Relaxed structures from a DFT study of these cases:
- a 2-atom Zn cluster on bare C54-TiSi2(001)
- a single Zn adatom on bare C54-TiSi2(001)
- a 3-atom Zn cluster on bare C54-TiSi2(001)

They can include metastable forms and reference structures, such as a clean host or a free molecule. Learned potentials proposed many of the starting structures, and made any amorphous part.

A slab (Si64Ti32Zn), relaxed in r2SCAN+rVV10 with the first 48 atoms held:
97
Lattice="12.5473 0 0 -1.763 12.492 0 0 0 25" pbc="T T F"
Si 4.962 0.254 2
Ti 2.242 0.781 2
Si 12.07 1.307 2
Si 9.447 1.816 2
Ti 6.727 2.342 2
Si 4.008 2.869 2
Si 1.384 3.377 2
Ti 11.212 3.904 2
Si 8.493 4.43 2
Si 5.869 4.938 2
Ti 3.15 5.465 2
Si 0.43 5.992 2
Si 10.354 6.5 2
Ti 7.634 7.027 2
Si 4.915 7.553 2
Si 2.292 8.062 2
Ti -0.428 8.588 2
Si 9.4 9.115 2
Si 6.776 9.623 2
Ti 4.057 10.15 2
Si 1.338 10.676 2
Si -1.286 11.184 2
Ti 8.542 11.711 2
Si 5.822 12.238 2
Ti 0 0 4.127
Si 9.828 0.527 4.127
Si 7.204 1.035 4.127
Ti 4.485 1.562 4.127
Si 1.765 2.088 4.127
Si 11.689 2.596 4.127
Ti 8.97 3.123 4.127
Si 6.25 3.65 4.127
Si 3.627 4.158 4.127
Ti 0.907 4.684 4.127
Si 10.735 5.211 4.127
Si 8.111 5.719 4.127
Ti 5.392 6.246 4.127
Si 2.673 6.773 4.127
Si 0.049 7.281 4.127
Ti 9.877 7.807 4.127
Si 7.158 8.334 4.127
Si 4.534 8.842 4.127
Ti 1.814 9.369 4.127
Si -0.905 9.896 4.127
Si 9.019 10.404 4.127
Ti 6.299 10.93 4.127
Si 3.58 11.457 4.127
Si 0.956 11.965 4.127
Ti 10.763 1.538 6.23
Ti 2.714 3.117 6.231
Si -0.023 3.599 6.249
Si 4.489 5.191 6.25
Si 6.307 7.295 6.241
Ti 8.071 9.378 6.235
Si 5.35 9.917 6.248
Ti 0.017 10.949 6.237
Ti 6.262 0.002 6.289
Si 3.547 0.568 6.272
Si 0.969 0.99 6.258
Si 8.062 2.03 6.271
Si 5.453 2.584 6.263
Ti 7.23 4.668 6.341
Si 1.84 5.66 6.32
Si 8.943 6.825 6.337
Ti 3.559 7.819 6.345
Si 10.759 8.904 6.258
Si 2.692 10.451 6.281
Si 9.814 11.502 6.257
Si 7.233 11.931 6.277
Si 9.942 4.095 6.359
Ti -0.878 6.227 6.431
Si 0.836 8.405 6.357
Si 11.296 0.353 8.42
Ti 8.551 0.669 8.408
Si 5.85 1.426 8.39
Si 3.274 1.943 8.395
Ti 0.585 2.249 8.39
Si 7.832 3.147 8.411
Ti 5.073 3.93 8.389
Si -0.064 4.649 8.427
Ti 9.309 5.438 8.434
Si 6.679 6.201 8.36
Si 4.104 6.315 8.351
Ti 1.365 6.99 8.441
Si 11.336 8.015 8.416
Ti 5.684 8.561 8.355
Si 2.921 9.324 8.403
Ti 10.108 10.226 8.387
Si 7.444 10.503 8.422
Si 4.949 11.068 8.376
Ti 2.326 11.873 8.407
Si -0.524 12.17 8.385
Si 10.443 2.698 8.491
Si 2.39 4.304 8.48
Si 8.431 8.168 8.472
Zn 0.476 9.794 8.676
Si 11.501 6.176 9.758

A slab (Si64Ti32Zn, net moment 1.6 μB), relaxed in r2SCAN+rVV10 with the first 48 atoms held:
97
Lattice="12.5473 0 0 -1.763 12.492 0 0 0 25" pbc="T T F"
Si 4.962 0.254 2
Ti 2.242 0.781 2
Si 12.07 1.307 2
Si 9.447 1.816 2
Ti 6.727 2.342 2
Si 4.008 2.869 2
Si 1.384 3.377 2
Ti 11.212 3.904 2
Si 8.493 4.43 2
Si 5.869 4.938 2
Ti 3.15 5.465 2
Si 0.43 5.992 2
Si 10.354 6.5 2
Ti 7.634 7.027 2
Si 4.915 7.553 2
Si 2.292 8.062 2
Ti -0.428 8.588 2
Si 9.4 9.115 2
Si 6.776 9.623 2
Ti 4.057 10.15 2
Si 1.338 10.676 2
Si -1.286 11.184 2
Ti 8.542 11.711 2
Si 5.822 12.238 2
Ti 0 0 4.127
Si 9.828 0.527 4.127
Si 7.204 1.035 4.127
Ti 4.485 1.562 4.127
Si 1.765 2.088 4.127
Si 11.689 2.596 4.127
Ti 8.97 3.123 4.127
Si 6.25 3.65 4.127
Si 3.627 4.158 4.127
Ti 0.907 4.684 4.127
Si 10.735 5.211 4.127
Si 8.111 5.719 4.127
Ti 5.392 6.246 4.127
Si 2.673 6.773 4.127
Si 0.049 7.281 4.127
Ti 9.877 7.807 4.127
Si 7.158 8.334 4.127
Si 4.534 8.842 4.127
Ti 1.814 9.369 4.127
Si -0.905 9.896 4.127
Si 9.019 10.404 4.127
Ti 6.299 10.93 4.127
Si 3.58 11.457 4.127
Si 0.956 11.965 4.127
Si 0.906 1.07 6.246
Ti 2.674 3.132 6.219
Ti 7.185 4.694 6.236
Ti -0.876 6.235 6.24
Si 6.364 7.222 6.242
Ti 3.642 7.768 6.231
Si 3.554 0.58 6.349
Si 7.995 2.152 6.319
Si 5.374 2.633 6.254
Si -0.054 3.696 6.262
Si 9.879 4.214 6.264
Si 4.427 5.235 6.271
Si 1.863 5.681 6.273
Si 8.939 6.815 6.274
Si 0.945 8.244 6.26
Si 10.853 8.789 6.269
Ti 8.102 9.361 6.259
Si 5.38 9.842 6.263
Ti 0.067 10.907 6.341
Si 9.856 11.435 6.292
Si 7.246 11.918 6.326
Ti 10.723 1.579 6.357
Si 2.793 10.326 6.371
Ti 4.521 12.467 6.442
Si 1.29 0.02 8.406
Si 11.333 0.054 8.418
Ti 8.534 0.847 8.43
Si 5.886 1.713 8.45
Ti 0.292 2.37 8.351
Si 10.16 3.113 8.402
Ti 4.786 3.946 8.407
Si 2.111 4.289 8.392
Si -0.478 4.951 8.407
Ti 9.363 5.577 8.391
Si 4.163 6.574 8.426
Ti 1.433 6.895 8.429
Si 11.326 7.525 8.405
Si 8.861 8.216 8.413
Ti 6.02 8.443 8.354
Si 0.731 9.342 8.397
Ti 10.703 10.183 8.368
Si 5.644 10.918 8.391
Ti 2.077 11.652 8.435
Si 3.033 1.947 8.469
Si 7.592 3.518 8.484
Si 6.611 5.825 8.459
Si 3.302 8.928 8.502
Zn 8.011 10.626 8.735
Si 4.33 12.319 9.645

A slab (Si64Ti32Zn), relaxed in RPBE with the first 48 atoms held:
97
Lattice="12.5473 0 0 -1.763 12.492 0 0 0 25" pbc="T T F"
Si 4.962 0.254 2
Ti 2.242 0.781 2
Si 12.07 1.307 2
Si 9.447 1.816 2
Ti 6.727 2.342 2
Si 4.008 2.869 2
Si 1.384 3.377 2
Ti 11.212 3.904 2
Si 8.493 4.43 2
Si 5.869 4.938 2
Ti 3.15 5.465 2
Si 0.43 5.992 2
Si 10.354 6.5 2
Ti 7.634 7.027 2
Si 4.915 7.553 2
Si 2.292 8.062 2
Ti -0.428 8.588 2
Si 9.4 9.115 2
Si 6.776 9.623 2
Ti 4.057 10.15 2
Si 1.338 10.676 2
Si -1.286 11.184 2
Ti 8.542 11.711 2
Si 5.822 12.238 2
Ti 0 0 4.127
Si 9.828 0.527 4.127
Si 7.204 1.035 4.127
Ti 4.485 1.562 4.127
Si 1.765 2.088 4.127
Si 11.689 2.596 4.127
Ti 8.97 3.123 4.127
Si 6.25 3.65 4.127
Si 3.627 4.158 4.127
Ti 0.907 4.684 4.127
Si 10.735 5.211 4.127
Si 8.111 5.719 4.127
Ti 5.392 6.246 4.127
Si 2.673 6.773 4.127
Si 0.049 7.281 4.127
Ti 9.877 7.807 4.127
Si 7.158 8.334 4.127
Si 4.534 8.842 4.127
Ti 1.814 9.369 4.127
Si -0.905 9.896 4.127
Si 9.019 10.404 4.127
Ti 6.299 10.93 4.127
Si 3.58 11.457 4.127
Si 0.956 11.965 4.127
Si 0.923 1.049 6.299
Si 5.394 2.649 6.281
Ti 2.672 3.137 6.267
Si -0.051 3.675 6.31
Si 9.895 4.183 6.313
Ti 7.184 4.693 6.269
Si 4.428 5.242 6.298
Si 1.844 5.705 6.314
Ti -0.875 6.238 6.291
Si 8.947 6.791 6.318
Si 6.357 7.226 6.286
Ti 3.621 7.789 6.268
Si 0.91 8.301 6.307
Si 10.843 8.81 6.304
Ti 8.102 9.357 6.293
Si 5.406 9.851 6.296
Si 9.846 11.438 6.324
Si 3.546 0.582 6.381
Ti 10.737 1.575 6.362
Si 8.003 2.132 6.356
Si 2.774 10.352 6.364
Ti 0.049 10.927 6.362
Si 7.227 11.931 6.384
Ti 4.502 12.489 6.445
Ti 5.925 8.456 8.423
Si 11.215 0.074 8.462
Ti 8.478 0.837 8.541
Si 5.65 1.605 8.489
Si 3.063 1.945 8.529
Ti 0.363 2.352 8.461
Si 10.168 3.008 8.471
Si 7.55 3.472 8.52
Ti 4.826 3.975 8.471
Si 2.157 4.366 8.452
Si -0.44 4.922 8.474
Ti 9.409 5.525 8.486
Si 6.672 5.892 8.477
Si 4.096 6.559 8.464
Ti 1.39 6.967 8.497
Si 11.257 7.553 8.459
Si 8.693 8.121 8.451
Si 3.237 9.018 8.503
Si 0.665 9.48 8.462
Ti 10.541 10.147 8.465
Si 5.215 10.881 8.505
Ti 2.302 11.701 8.53
Si -0.453 12.409 8.461
Zn 7.754 10.625 8.77
Si 4.481 12.489 10.008

A slab (Si64Ti32Zn), relaxed in PBEsol with the first 48 atoms held:
97
Lattice="12.5473 0 0 -1.763 12.492 0 0 0 25" pbc="T T F"
Si 4.962 0.254 2
Ti 2.242 0.781 2
Si 12.07 1.307 2
Si 9.447 1.816 2
Ti 6.727 2.342 2
Si 4.008 2.869 2
Si 1.384 3.377 2
Ti 11.212 3.904 2
Si 8.493 4.43 2
Si 5.869 4.938 2
Ti 3.15 5.465 2
Si 0.43 5.992 2
Si 10.354 6.5 2
Ti 7.634 7.027 2
Si 4.915 7.553 2
Si 2.292 8.062 2
Ti -0.428 8.588 2
Si 9.4 9.115 2
Si 6.776 9.623 2
Ti 4.057 10.15 2
Si 1.338 10.676 2
Si -1.286 11.184 2
Ti 8.542 11.711 2
Si 5.822 12.238 2
Ti 0 0 4.127
Si 9.828 0.527 4.127
Si 7.204 1.035 4.127
Ti 4.485 1.562 4.127
Si 1.765 2.088 4.127
Si 11.689 2.596 4.127
Ti 8.97 3.123 4.127
Si 6.25 3.65 4.127
Si 3.627 4.158 4.127
Ti 0.907 4.684 4.127
Si 10.735 5.211 4.127
Si 8.111 5.719 4.127
Ti 5.392 6.246 4.127
Si 2.673 6.773 4.127
Si 0.049 7.281 4.127
Ti 9.877 7.807 4.127
Si 7.158 8.334 4.127
Si 4.534 8.842 4.127
Ti 1.814 9.369 4.127
Si -0.905 9.896 4.127
Si 9.019 10.404 4.127
Ti 6.299 10.93 4.127
Si 3.58 11.457 4.127
Si 0.956 11.965 4.127
Si 5.388 2.657 6.233
Ti 2.673 3.139 6.233
Ti 7.189 4.691 6.234
Si 6.344 7.228 6.243
Ti 3.616 7.789 6.234
Si 5.417 9.841 6.245
Si 3.557 0.58 6.333
Si 0.913 1.05 6.255
Ti 10.741 1.572 6.325
Si 8.015 2.126 6.313
Si -0.032 3.66 6.261
Si 9.887 4.183 6.261
Si 4.438 5.239 6.253
Si 1.831 5.71 6.272
Ti -0.876 6.237 6.269
Si 8.96 6.781 6.268
Si 0.916 8.301 6.261
Si 10.823 8.817 6.257
Ti 8.102 9.351 6.25
Si 2.759 10.359 6.31
Ti 0.047 10.927 6.323
Si 9.867 11.431 6.27
Si 7.207 11.933 6.339
Ti 6.263 -0.001 6.413
Ti 5.891 8.457 8.341
Si 11.189 0.058 8.37
Ti 8.485 0.829 8.444
Si 5.612 1.612 8.394
Si 3.069 1.945 8.447
Ti 0.394 2.347 8.377
Si 10.18 3.013 8.378
Si 7.562 3.451 8.435
Ti 4.844 3.977 8.384
Si 2.19 4.399 8.369
Si -0.413 4.874 8.378
Ti 9.425 5.51 8.39
Si 6.685 5.926 8.376
Si 4.085 6.533 8.375
Ti 1.369 6.983 8.406
Si 11.226 7.593 8.368
Si 8.642 8.078 8.353
Si 3.214 9.043 8.414
Si 0.641 9.492 8.375
Ti 10.492 10.138 8.378
Si 5.206 10.863 8.415
Ti 2.321 11.708 8.428
Si -0.479 12.389 8.372
Zn 7.724 10.621 8.601
Si 6.267 0.007 9.849

A slab (Si64Ti32Zn2), relaxed in r2SCAN+rVV10 with the first 48 atoms held:
98
Lattice="12.5473 0 0 -1.763 12.492 0 0 0 25" pbc="T T F"
Si 4.962 0.254 2
Ti 2.242 0.781 2
Si 12.07 1.307 2
Si 9.447 1.816 2
Ti 6.727 2.342 2
Si 4.008 2.869 2
Si 1.384 3.377 2
Ti 11.212 3.904 2
Si 8.493 4.43 2
Si 5.869 4.938 2
Ti 3.15 5.465 2
Si 0.43 5.992 2
Si 10.354 6.5 2
Ti 7.634 7.027 2
Si 4.915 7.553 2
Si 2.292 8.062 2
Ti -0.428 8.588 2
Si 9.4 9.115 2
Si 6.776 9.623 2
Ti 4.057 10.15 2
Si 1.338 10.676 2
Si -1.286 11.184 2
Ti 8.542 11.711 2
Si 5.822 12.238 2
Ti 0 0 4.127
Si 9.828 0.527 4.127
Si 7.204 1.035 4.127
Ti 4.485 1.562 4.127
Si 1.765 2.088 4.127
Si 11.689 2.596 4.127
Ti 8.97 3.123 4.127
Si 6.25 3.65 4.127
Si 3.627 4.158 4.127
Ti 0.907 4.684 4.127
Si 10.735 5.211 4.127
Si 8.111 5.719 4.127
Ti 5.392 6.246 4.127
Si 2.673 6.773 4.127
Si 0.049 7.281 4.127
Ti 9.877 7.807 4.127
Si 7.158 8.334 4.127
Si 4.534 8.842 4.127
Ti 1.814 9.369 4.127
Si -0.905 9.896 4.127
Si 9.019 10.404 4.127
Ti 6.299 10.93 4.127
Si 3.58 11.457 4.127
Si 0.956 11.965 4.127
Si 0.863 1.097 6.115
Si 6.261 7.367 6.237
Ti 8.078 9.372 6.232
Si 9.783 11.387 6.226
Ti 6.247 0.016 6.259
Si 3.458 0.578 6.345
Ti 10.775 1.538 6.33
Si 8.106 2.026 6.251
Si 5.463 2.543 6.327
Ti 2.79 3.134 6.275
Si 9.985 4.121 6.32
Ti 7.194 4.699 6.288
Si 4.498 5.268 6.25
Si 1.853 5.636 6.336
Ti -0.861 6.204 6.324
Si 8.924 6.832 6.299
Ti 3.555 7.851 6.319
Si 0.866 8.353 6.285
Si 10.809 8.806 6.268
Si 5.324 9.965 6.254
Si 2.667 10.478 6.276
Si 7.281 11.922 6.291
Si -0.024 3.581 6.368
Ti -0.051 10.994 6.388
Si 10.359 12.49 8.223
Ti 1.68 1.483 8.344
Ti 5.365 4.114 8.331
Ti 8.656 0.704 8.397
Si 7.649 3.086 8.395
Ti 9.155 5.432 8.355
Si 6.683 6.355 8.384
Si 4.206 6.459 8.381
Ti 1.352 6.957 8.39
Ti 5.684 8.689 8.377
Si 3.001 9.321 8.384
Ti 10.237 10.01 8.437
Si 5.037 11.242 8.398
Ti 2.271 11.815 8.447
Si 9.953 2.999 8.517
Si 2.785 4.428 8.52
Si 11.072 7.605 8.463
Si 8.388 8.147 8.459
Si 0.451 9.443 8.452
Si 7.596 10.539 8.458
Si 6.092 1.113 8.589
Si 3.945 2.144 8.757
Si 11.665 5.429 8.853
Si -0.249 11.53 9.226
Zn 11.813 2.008 9.515
Zn 0.777 3.9 9.546

A slab (Si64Ti32Zn2, net moment 0.6 μB), relaxed in r2SCAN+rVV10 with the first 48 atoms held:
98
Lattice="12.5473 0 0 -1.763 12.492 0 0 0 25" pbc="T T F"
Si 4.962 0.254 2
Ti 2.242 0.781 2
Si 12.07 1.307 2
Si 9.447 1.816 2
Ti 6.727 2.342 2
Si 4.008 2.869 2
Si 1.384 3.377 2
Ti 11.212 3.904 2
Si 8.493 4.43 2
Si 5.869 4.938 2
Ti 3.15 5.465 2
Si 0.43 5.992 2
Si 10.354 6.5 2
Ti 7.634 7.027 2
Si 4.915 7.553 2
Si 2.292 8.062 2
Ti -0.428 8.588 2
Si 9.4 9.115 2
Si 6.776 9.623 2
Ti 4.057 10.15 2
Si 1.338 10.676 2
Si -1.286 11.184 2
Ti 8.542 11.711 2
Si 5.822 12.238 2
Ti 0 0 4.127
Si 9.828 0.527 4.127
Si 7.204 1.035 4.127
Ti 4.485 1.562 4.127
Si 1.765 2.088 4.127
Si 11.689 2.596 4.127
Ti 8.97 3.123 4.127
Si 6.25 3.65 4.127
Si 3.627 4.158 4.127
Ti 0.907 4.684 4.127
Si 10.735 5.211 4.127
Si 8.111 5.719 4.127
Ti 5.392 6.246 4.127
Si 2.673 6.773 4.127
Si 0.049 7.281 4.127
Ti 9.877 7.807 4.127
Si 7.158 8.334 4.127
Si 4.534 8.842 4.127
Ti 1.814 9.369 4.127
Si -0.905 9.896 4.127
Si 9.019 10.404 4.127
Ti 6.299 10.93 4.127
Si 3.58 11.457 4.127
Si 0.956 11.965 4.127
Ti 2.694 3.107 6.213
Si 4.494 5.111 6.25
Si 8.89 6.794 6.243
Si 10.894 8.878 6.209
Si 2.734 10.426 6.25
Si 10 11.389 6.175
Si 7.099 12.066 6.218
Si 3.533 0.574 6.264
Si 0.884 1.087 6.258
Si 8.006 2.144 6.287
Si 5.444 2.533 6.275
Si -0.031 3.669 6.26
Si 9.91 4.155 6.251
Ti 7.193 4.691 6.253
Si 1.84 5.655 6.313
Ti 3.615 7.772 6.306
Si 0.91 8.315 6.317
Ti 8.101 9.372 6.35
Ti 0.04 10.959 6.284
Ti 4.513 12.487 6.252
Ti 10.73 1.548 6.36
Ti 11.631 6.303 6.413
Si 6.343 7.25 6.387
Si 5.37 9.931 6.377
Si 8.651 11.758 8.044
Si 10.154 7.917 8.246
Si 1.349 0.007 8.342
Ti 8.419 0.865 8.422
Si 5.693 1.138 8.433
Si 3.128 1.828 8.369
Ti 0.482 2.398 8.419
Si 10.082 3.031 8.394
Si 7.589 3.453 8.441
Ti 4.965 3.731 8.429
Si 2.315 4.306 8.431
Si -0.474 4.711 8.427
Ti 9.411 5.476 8.361
Si 4.08 6.105 8.414
Ti 1.609 7.031 8.41
Ti 5.28 8.362 8.439
Si 2.954 9.345 8.419
Ti 10.736 10.351 8.406
Ti 2.105 11.721 8.353
Si 6.583 5.803 8.524
Si 0.571 9.443 8.479
Si 4.717 11.281 8.534
Zn 7.837 7.904 8.831
Zn 6.947 10.306 8.857
Si 10.985 1.135 9.345
Si -0.749 6.746 9.408

A slab (Si64Ti32Zn2), relaxed in RPBE with the first 48 atoms held:
98
Lattice="12.5473 0 0 -1.763 12.492 0 0 0 25" pbc="T T F"
Si 4.962 0.254 2
Ti 2.242 0.781 2
Si 12.07 1.307 2
Si 9.447 1.816 2
Ti 6.727 2.342 2
Si 4.008 2.869 2
Si 1.384 3.377 2
Ti 11.212 3.904 2
Si 8.493 4.43 2
Si 5.869 4.938 2
Ti 3.15 5.465 2
Si 0.43 5.992 2
Si 10.354 6.5 2
Ti 7.634 7.027 2
Si 4.915 7.553 2
Si 2.292 8.062 2
Ti -0.428 8.588 2
Si 9.4 9.115 2
Si 6.776 9.623 2
Ti 4.057 10.15 2
Si 1.338 10.676 2
Si -1.286 11.184 2
Ti 8.542 11.711 2
Si 5.822 12.238 2
Ti 0 0 4.127
Si 9.828 0.527 4.127
Si 7.204 1.035 4.127
Ti 4.485 1.562 4.127
Si 1.765 2.088 4.127
Si 11.689 2.596 4.127
Ti 8.97 3.123 4.127
Si 6.25 3.65 4.127
Si 3.627 4.158 4.127
Ti 0.907 4.684 4.127
Si 10.735 5.211 4.127
Si 8.111 5.719 4.127
Ti 5.392 6.246 4.127
Si 2.673 6.773 4.127
Si 0.049 7.281 4.127
Ti 9.877 7.807 4.127
Si 7.158 8.334 4.127
Si 4.534 8.842 4.127
Ti 1.814 9.369 4.127
Si -0.905 9.896 4.127
Si 9.019 10.404 4.127
Ti 6.299 10.93 4.127
Si 3.58 11.457 4.127
Si 0.956 11.965 4.127
Ti 2.693 3.109 6.247
Si 10.891 8.879 6.24
Si 9.993 11.406 6.21
Si 3.533 0.568 6.297
Si 0.893 1.077 6.297
Si 8.01 2.138 6.324
Si 5.439 2.541 6.313
Si -0.035 3.667 6.299
Si 9.909 4.16 6.289
Ti 7.192 4.69 6.29
Si 4.487 5.123 6.289
Si 1.842 5.659 6.343
Si 8.883 6.793 6.278
Ti 3.614 7.773 6.341
Si 2.74 10.418 6.288
Ti 0.042 10.951 6.314
Si 7.099 12.044 6.257
Ti 4.509 12.487 6.288
Ti 10.739 1.544 6.399
Ti 11.641 6.302 6.439
Si 6.346 7.259 6.435
Si 0.908 8.316 6.359
Ti 8.103 9.373 6.399
Si 5.376 9.923 6.424
Si 8.646 11.786 8.103
Si 10.163 7.893 8.289
Si 3.115 1.818 8.426
Ti 9.403 5.466 8.445
Ti 2.11 11.721 8.431
Si -0.444 12.463 8.403
Ti 8.41 0.861 8.501
Si 5.7 1.158 8.495
Ti 0.469 2.385 8.493
Si 10.124 3.022 8.462
Si 7.583 3.443 8.508
Ti 4.951 3.736 8.505
Si 2.287 4.31 8.491
Si -0.402 4.76 8.489
Si 4.082 6.12 8.482
Ti 1.596 7.019 8.491
Ti 5.296 8.37 8.529
Si 2.942 9.328 8.487
Si 0.526 9.436 8.542
Ti 10.679 10.336 8.473
Si 6.609 5.812 8.588
Si 4.735 11.269 8.584
Zn 7.872 7.927 9.079
Zn 6.983 10.328 9.095
Si 10.963 1.123 9.518
Si -0.761 6.758 9.572

A slab (Si64Ti32Zn2), relaxed in PBEsol with the first 48 atoms held:
98
Lattice="12.5473 0 0 -1.763 12.492 0 0 0 25" pbc="T T F"
Si 4.962 0.254 2
Ti 2.242 0.781 2
Si 12.07 1.307 2
Si 9.447 1.816 2
Ti 6.727 2.342 2
Si 4.008 2.869 2
Si 1.384 3.377 2
Ti 11.212 3.904 2
Si 8.493 4.43 2
Si 5.869 4.938 2
Ti 3.15 5.465 2
Si 0.43 5.992 2
Si 10.354 6.5 2
Ti 7.634 7.027 2
Si 4.915 7.553 2
Si 2.292 8.062 2
Ti -0.428 8.588 2
Si 9.4 9.115 2
Si 6.776 9.623 2
Ti 4.057 10.15 2
Si 1.338 10.676 2
Si -1.286 11.184 2
Ti 8.542 11.711 2
Si 5.822 12.238 2
Ti 0 0 4.127
Si 9.828 0.527 4.127
Si 7.204 1.035 4.127
Ti 4.485 1.562 4.127
Si 1.765 2.088 4.127
Si 11.689 2.596 4.127
Ti 8.97 3.123 4.127
Si 6.25 3.65 4.127
Si 3.627 4.158 4.127
Ti 0.907 4.684 4.127
Si 10.735 5.211 4.127
Si 8.111 5.719 4.127
Ti 5.392 6.246 4.127
Si 2.673 6.773 4.127
Si 0.049 7.281 4.127
Ti 9.877 7.807 4.127
Si 7.158 8.334 4.127
Si 4.534 8.842 4.127
Ti 1.814 9.369 4.127
Si -0.905 9.896 4.127
Si 9.019 10.404 4.127
Ti 6.299 10.93 4.127
Si 3.58 11.457 4.127
Si 0.956 11.965 4.127
Si 3.545 0.558 6.249
Ti 2.693 3.111 6.22
Si 9.905 4.156 6.248
Ti 7.194 4.684 6.25
Si 4.503 5.117 6.244
Si 8.889 6.778 6.234
Si 10.901 8.873 6.2
Si 2.716 10.435 6.244
Si 10.01 11.396 6.17
Si 7.089 12.048 6.216
Ti 4.509 12.488 6.247
Si 0.884 1.082 6.257
Si 8.021 2.135 6.281
Si 5.428 2.54 6.27
Si -0.024 3.671 6.256
Si 1.829 5.672 6.287
Ti 3.615 7.777 6.3
Si 0.922 8.313 6.305
Ti 0.035 10.954 6.285
Ti 10.733 1.549 6.364
Ti 11.632 6.303 6.409
Si 6.329 7.255 6.372
Ti 8.111 9.372 6.359
Si 5.38 9.924 6.364
Si 8.647 11.748 8.031
Si 10.116 7.897 8.209
Si 3.134 1.787 8.336
Si -0.459 12.466 8.343
Ti 8.438 0.851 8.412
Si 5.723 1.184 8.405
Ti 0.524 2.41 8.4
Si 10.065 3.026 8.4
Si 7.549 3.41 8.422
Ti 4.933 3.746 8.413
Si 2.274 4.374 8.393
Si -0.461 4.72 8.435
Ti 9.393 5.467 8.36
Si 4.088 6.127 8.399
Ti 1.626 7.042 8.385
Ti 5.28 8.368 8.418
Si 2.948 9.341 8.401
Ti 10.694 10.318 8.382
Ti 2.121 11.727 8.352
Si 6.591 5.803 8.495
Si 0.539 9.442 8.458
Si 4.726 11.262 8.495
Zn 7.822 7.909 8.833
Zn 6.949 10.3 8.842
Si 11.064 1.122 9.277
Si -0.718 6.815 9.341

A slab (Si64Ti32Zn3), relaxed in r2SCAN+rVV10 with the first 48 atoms held:
99
Lattice="12.5473 0 0 -1.763 12.492 0 0 0 25" pbc="T T F"
Si 4.962 0.254 2
Ti 2.242 0.781 2
Si 12.07 1.307 2
Si 9.447 1.816 2
Ti 6.727 2.342 2
Si 4.008 2.869 2
Si 1.384 3.377 2
Ti 11.212 3.904 2
Si 8.493 4.43 2
Si 5.869 4.938 2
Ti 3.15 5.465 2
Si 0.43 5.992 2
Si 10.354 6.5 2
Ti 7.634 7.027 2
Si 4.915 7.553 2
Si 2.292 8.062 2
Ti -0.428 8.588 2
Si 9.4 9.115 2
Si 6.776 9.623 2
Ti 4.057 10.15 2
Si 1.338 10.676 2
Si -1.286 11.184 2
Ti 8.542 11.711 2
Si 5.822 12.238 2
Ti 0 0 4.127
Si 9.828 0.527 4.127
Si 7.204 1.035 4.127
Ti 4.485 1.562 4.127
Si 1.765 2.088 4.127
Si 11.689 2.596 4.127
Ti 8.97 3.123 4.127
Si 6.25 3.65 4.127
Si 3.627 4.158 4.127
Ti 0.907 4.684 4.127
Si 10.735 5.211 4.127
Si 8.111 5.719 4.127
Ti 5.392 6.246 4.127
Si 2.673 6.773 4.127
Si 0.049 7.281 4.127
Ti 9.877 7.807 4.127
Si 7.158 8.334 4.127
Si 4.534 8.842 4.127
Ti 1.814 9.369 4.127
Si -0.905 9.896 4.127
Si 9.019 10.404 4.127
Ti 6.299 10.93 4.127
Si 3.58 11.457 4.127
Si 0.956 11.965 4.127
Si 0.89 1.079 6.244
Ti 2.707 3.125 6.238
Si 4.396 5.163 6.232
Si 6.241 7.419 6.171
Si 10.89 8.878 6.242
Si 10.022 11.391 6.198
Si 7.114 12.05 6.211
Si 3.534 0.589 6.307
Ti 10.74 1.529 6.348
Si 8.005 2.161 6.267
Si 5.413 2.588 6.264
Si -0.05 3.664 6.255
Si 9.853 4.178 6.268
Si 1.847 5.662 6.257
Si 8.895 6.815 6.315
Ti 3.575 7.8 6.278
Si 0.897 8.279 6.32
Ti 8.136 9.395 6.309
Si 5.347 9.809 6.291
Si 2.835 10.379 6.333
Ti 0.078 10.935 6.301
Ti 4.513 12.473 6.347
Ti 7.115 4.787 6.393
Ti 11.63 6.276 6.366
Si 8.602 11.646 8.066
Si 5.165 6.343 8.162
Si 1.42 0.05 8.335
Si 9.919 8.014 8.336
Ti 8.421 0.818 8.395
Si 5.692 1.436 8.448
Ti 0.358 2.324 8.383
Si 10.17 2.993 8.386
Si 7.584 3.243 8.429
Ti 4.843 3.853 8.4
Si -0.281 4.792 8.392
Ti 9.506 5.481 8.434
Ti 1.646 6.887 8.365
Ti 7.412 7.58 8.369
Ti 10.852 10.402 8.423
Ti 2.113 11.691 8.39
Si 3.064 1.873 8.455
Si 2.862 9.228 8.479
Zn 6.453 10.414 8.474
Si 2.195 4.17 8.579
Si 0.527 9.239 8.584
Si 4.561 11.803 9.037
Si -0.74 6.91 9.208
Zn 5.003 8.527 9.242
Si 6.988 5.266 9.312
Si 10.877 1.035 9.396
Zn 8.561 9.664 9.596
